[LAK on r²SCAN geometries] heavily doped InP (F-43m) with 1.56% substitution of In by Y ([Y] = 3.1×10²⁰ cm⁻³), ordered neutral dopants, r2SCAN+rVV10 lattice parameters of the pristine host, spin-orbit coupling neglected (remark: not checked against measurements): mean energy of the Y d level in the conduction band (above the valence band edge) = 2.76 eV, bottom of the Y d level in the conduction band (above the valence band edge) = 2.55 eV, top of the Y d level in the conduction band (above the valence band edge) = 2.90 eV, filling of the Y d level in the conduction band = 0.0 %, share on Y of the Y d level in the conduction band = 40 %